Simulation summary

Compound; Space group; System; Method; Remark; Formation energy [eV]
tetragonal Ca4RhPd3; P4/mmm; neutral Pd_Rh center, 32-atom cell, chemical potentials of the pure elements; SevenNet-0 (machine-learned potential); -; -0.73
rhombohedral HfNbTi3C5; R3m; neutral H_i center, 40-atom cell, chemical potentials of the pure elements; SG4; doubtful: it includes the strain energy of another functional's geometry; 0.62
tetragonal Ag7Cu; P4/mmm; neutral Va_Ag center (site 2 of 4), 32-atom cell, Cu-rich growth conditions; PBEsol; -; 1.01
hexagonal CaYPt4Sn2; P-6m2; neutral Va_Pt center (next to 1 Ca, 4 Pt, 3 Sn and 3 Y), 32-atom cell, chemical potentials of the pure elements; HSE06; doubtful: it includes the strain energy of another functional's geometry; 1.75
monoclinic In2Al2N3P; Pm; neutral In_Al center (site 2 of 4), 32-atom cell, chemical potentials of the pure elements; LDA; doubtful: it includes the strain energy of another functional's geometry; 2.68
Ru3Sn2S2; R-3m; neutral Sn vacancy (6-fold site), 28-atom cell, from the pure elements; HSE06; doubtful: it includes the strain energy of another functional's geometry; 3.47
Hf2TiTaN; P4/mmm; neutral Ta vacancy, 40-atom cell, from the pure elements; PBEsol; -; 1.80
TiSnS2Se2; P3m1; neutral S vacancy (site 3 of 4), 48-atom cell, from the pure elements; PET-OMAD-S+D3(BJ) (machine-learned potential); -; 2.24
In4Ga2P3Sb3; C2; neutral P-on-In antisite (site 2 of 2), 24-atom cell, from the pure elements; HSE06; doubtful: it includes the strain energy of another functional's geometry; 2.42
tetragonal Pd3CuZn2; P4/mmm; neutral Zn_Pd center (next to 4 Cu, 6 Pd and 4 Zn), 24-atom cell, chemical potentials of the pure elements; optB88-vdW; doubtful: it includes the strain energy of another functional's geometry; 0.80
trigonal Ba2Au6Ge3; P31m; neutral Va_Ge center, 33-atom cell, chemical potentials of the pure elements; PET-MAD-S 1.6 (machine-learned potential); -; 0.64
tetragonal Sc2IrCu; P4/mmm; neutral Ir_Cu center, 32-atom cell, chemical potentials of the pure elements; PBEsol; -; -1.49